Computed values

We ran r²SCAN on an In atom (with a share of the trapped electrons; neighbours O at 2.10, 2.16, 2.21 and 2.26 Å; nearest metal Ga at 2.53 Å; 4.94 Å from the defect) at interstitial H (charge -1; as a hydroxyl; nearest metals Ga at 2.6 Å, In at 2.6 Å, In at 2.6 Å, In at 2.7 Å and In at 3.2 Å) in amorphous In-Ga-O with In:Ga = 1:1 (remark: such values missed their lab check, which had only other elements; a learned potential made the glass; it may ionize in a larger cell; metals trap two of the electrons, and in HSE06 such forms are almost never as stable as charge +1) and found that its quadrupole coupling C_Q of ¹¹⁵In is -375 MHz and its field-gradient asymmetry η is 0.57.
We ran r²SCAN on an In atom (with a share of the trapped electrons; neighbours O at 2.10, 2.11, 2.11, 2.15 and 2.53 Å; nearest metal In at 2.88 Å; 6.21 Å from the defect) at interstitial H (charge -1; as a hydroxyl; nearest metals Zn at 2.2 Å, In at 2.4 Å, In at 2.6 Å, Ga at 2.7 Å and Zn at 3.2 Å) in amorphous In-Ga-Zn-O (In:Ga:Zn = 4:1:1) (remark: such values missed their lab check, which had only other elements; a learned potential made the glass; the structure isn't a minimum in HSE06; metals trap two of the electrons, and in HSE06 such forms are almost never as stable as charge +1; includes a lasting rearrangement of the glass) and found that its quadrupole coupling C_Q of ¹¹⁵In is 225 MHz and its field-gradient asymmetry η is 0.37.